Computed values

When an O atom (bonded to 1 In, 1 Ga and 1 Zn; 3.55 Å from the defect) at interstitial H (charge -1; as a hydroxyl; nearest metals Zn at 2.2 Å, Ga at 2.4 Å, Ga at 2.6 Å, In at 2.7 Å and Ga at 3.1 Å) in amorphous InGaZnO4 is calculated with r²SCAN (remark: not checked against measurements; a learned potential made the glass; the structure isn't a minimum in HSE06; metals trap two of the electrons, and in HSE06 such forms are almost never as stable as charge +1; includes a lasting rearrangement of the glass; without the cell's charged background, about 0.2 eV higher per unit of positive charge; with the core hole its sign may differ), the initial-state ΔBE(O 1s) vs. the O mean in the defect-free film is -0.13 eV and the initial-state oxygen 1s core-electron binding energy minus that of the same atom without the defect is 0.05 eV. When a C atom (in C12H16HfN; bonded to H, 2 C and Hf; one of 8 alike) of the adsorbed product of the step O-Hf(MeCp)2(OMe)* + NH3 → O-Hf(MeCp)2(NH2)* + MeOH (earlier: Hf(MeCp)2Me(OMe) binds at O-H and loses Me as CH4) on hydroxylated α-cristobalite SiO2(101) (single silanols, 4.9 OH/nm²) (adsorbed at an areal density of 0.61/nm²) is calculated with HSE06 ΔSCF on r²SCAN+rVV10 geometries (remark: its lab check passed, but had no case like this; the product may have lower forms), the C 1s core-electron binding energy (CEBE) from the adsorbate-free substrate's vacuum level on a scale anchored to one measured line is 290.22 eV. We ran B3LYP-D4/C-PCM on the third intermediate in the aqueous cleavage of the Ge-Ge bond of GeH2(OH)-GeH3 (a cluster model of germanium) by F⁻ (3 further explicit waters, etchant at 1 mol/L, associative path; at this point: with the bond broken and a new group on the center) and found that its distance between the central Ge and the leaving Ge is 4.248 Å, its new-bond length d(Ge–F) is 1.849 Å and its entering group–reaction centre–leaving group bond angle is 125 deg. We ran r²SCAN+rVV10 on a free-standing (010) film of 6 cation layers cut from antipolar orthorhombic (Pbca) ZrO2 (indexed on a 10.1 × 5.3 × 5.1 Å cell, at -1.5% biaxial strain, bare) (remark: not checked against measurements) and found that its surface energy σ (mean of both faces, relative to the equally strained crystal) is 2.06 J m-2, its E_rel (ref. bulk m-phase, P21/c, at zero strain) is 571.0 meV per cation, its bulk energy difference ΔE (equally strained parent crystal minus unstrained monoclinic P21/c) is 39.2 meV per cation and its absolute value of the vacuum-level discontinuity across the film is 0.00 eV. When Al at the La position (Al_La) in A-type lanthanum(III) oxide (spin magnetic moments of 0 and 1 μB in charge states 0 and -1, respectively) is calculated with HISS (remark: depends on the cell's size; from an extrapolated curve; such values missed their lab check), the reorganization energy in charge state -1, from the optimized geometry of charge state 0 is 0.94 eV and the Huang–Rhys factor S for relaxation in charge state -1 from the geometry of charge state 0 is 28. We ran r²SCAN-D4//ωB97X-D3(BJ) on the gas-phase ion-pair formation e⁻ + MoCl3Br → MoCl2Br⁺ + Cl⁻ + e⁻ (remark: not checked against measurements) and found that its E_th (thermochemical, 0 K) is 8.76 eV. We ran r²SCAN on an O atom (bonded to 3 Ga; 2.81 Å from the defect) at an O vacancy holding one H (charge -1; as H on metal; the missing O was bonded to 1 In and 2 Ga; nearest metals Ga at 1.8 Å, Ga at 2.0 Å, Ga at 2.8 Å, In at 3.0 Å and Zn at 3.3 Å) in a-In–Ga–Zn–O with cation ratio In:Ga:Zn = 1:3:2 (remark: such values missed their lab check; a learned potential made the glass; metals trap two of the electrons, and in HSE06 such forms are almost never as stable as charge +1; includes a lasting rearrangement of the glass) and found that its oxygen-17 quadrupolar coupling C_Q is 5.05 MHz and its η (EFG) is 0.27. We ran r²SCAN+rVV10 on a surface Ti atom (bonded to 5 N, and to F of the adsorbate; 0.2 Å above the adsorbate-free surface's top heavy atom; one of 3 alike) beside reacted ClF3 (split into Cl (on Ti) and 3 × F (on Ti)) on TiN(100) (clean surface) (adsorbed at an areal density of 0.86/nm²) (remark: other products may be lower) and found that its d_min(Ti–N) is 2.12 Å, its maximum Ti–N bond length is 2.29 Å and its length of the Ti-F bond to the adsorbed species is 1.79 Å. When the reaction GaCH3(g) → GaCH3* (adsorption of a growth species) on 2×1-reconstructed clean Si(001) (2.36 nm² surface cell) is calculated with r²SCAN+rVV10 (remark: not checked against measurements), the adsorption energy E(surface + adsorbate) − E(surface) − E(free adsorbate) is -2.56 eV. We ran r²SCAN+rVV10 on the band of the antisymmetric Mo-F stretch of F bonded to Mo (mixed with the bend of OH bonded to two Al; the lower in wavenumber of 2 such; one mode per cell) at the reacting site after the step O-H* + MoF6 → O-MoF5* + HF on hydroxylated α-Al2O3(0001) slab bearing 15.3 bridging OH per square nanometer of surface (cell area 1.4 nm²) (remark: not checked against measurements; the product may have lower forms; less sure, as it couples to atoms that were held) and found that its surface-normal component of the infrared intensity per cell is 1.9 km/mol. When the ligand transfer F* + SiHCl(CH3)2 → Cl* + SiHF(CH3)2, which hands Cl to a top Zn atom (originally bonded to 4 F and 1 O) on fluorinated (10-10) facet of wurtzite-phase ZnO carrying 11.9 F per square nanometre (1.34 nm² surface cell) is calculated with transition-state theory on HSE06-D3(BJ)//r²SCAN+rVV10 (remark: r2SCAN+rVV10 missed its lab check on barriers; a lower path may exist; the surface is metastable, as it has a lower form), the log10(rate/s⁻¹) per free site, from the gas at 1 Torr and 150 °C is 0.2, the log10(rate/s⁻¹) per free site, from the gas at 1 Torr and 250 °C is 0.3, the log10(rate/s⁻¹) per free site, from the gas at 1 Torr and 350 °C is 0.4, the log10 of the unimolecular rate constant in s⁻¹ at 150 °C, adsorbed state to transition state is 5.7, the log10 of the unimolecular rate constant in s⁻¹ at 250 °C, adsorbed state to transition state is 6.9 and the log10 of the unimolecular rate constant in s⁻¹ at 350 °C, adsorbed state to transition state is 7.8. When a surface Ru atom (bonded to H, O and 9 Ru; 1.1 Å below the adsorbate-free surface's top heavy atom) beside the adsorbed product of the step NH3 → NH2* + H* (NH3 dissociates at a bond to H) on Ru(0001) surface with a 1/4 ML p(2×2) oxygen adlayer in hcp hollow sites (adsorbed at an areal density of 0.99/nm²) is calculated with r²SCAN+rVV10 (remark: the product may have lower forms), the Ru-H bond distance is 1.95 Å, the Ru-O bond distance is 2.01 Å, the shortest Ru–Ru bond length is 2.54 Å and the largest bond length d(Ru–Ru) is 2.86 Å. We ran scalar-relativistic r²SCAN on an isolated neutral Cr–Se atom pair (energetically lowest electronic state obtained) and found that its HOMO energy at 0.25 Å is -3.23 eV, its HOMO energy at 0.3 Å is -3.56 eV, its HOMO energy at 0.35 Å is -3.65 eV, its HOMO energy at 0.4 Å is -4.75 eV, its HOMO energy at 0.45 Å is -4.73 eV and its HOMO energy at 0.5 Å is -4.62 eV. When an N atom (bonded to 2 C and Nb; N-C 1.44 to 1.45 Å, N-Nb 2.03 Å; one of 4 alike) of gaseous pentakis(dimethylamido)niobium (Nb(NMe2)5) (one molecule in free space) is calculated with PBEsol ΔSCF on r²SCAN+rVV10 geometries (remark: its lab check passed, but lacked some of these elements), the N 1s binding energy (referenced to the vacuum level, calibrated to one measured line) is 402.81 eV and the N 1s chemical shift referenced to the nitrogen atom bonded to 3 H in the free NH3 molecule is -2.71 eV. When H2O adsorbed on a full inhibitor layer of 3-hexyne (bound by hexyne → C6H9* + ½ H2; 2.7 per nm²) on bare Cu(111) surface (1.48 nm² supercell, gas pressure 10 Pa) is calculated with transition-state theory on rev-vdW-DF2//r²SCAN+rVV10 (remark: r2SCAN+rVV10 missed its lab check on layers' densities and losses), the log10 of the equilibrium fractional coverage of the molecular (non-dissociated) precursor state at 250 °C, ignoring its reactions is -7.9. When N at the coincidence interface of Mo(110) with N-terminated TiN(111) (1 solute per 0.98 nm², 14:13 surface unit cell match, twist angle 0.8°, TiN strain 0.2% and -2.7%) is calculated with r²SCAN (remark: not checked against measurements; an idealized interface, with no sites tried inside the TiN; the fracture surfaces are metastable), the energy to move a solute from an interstitial site in bulk Mo to the Mo fracture surface (negative if bound) is -2.87 eV.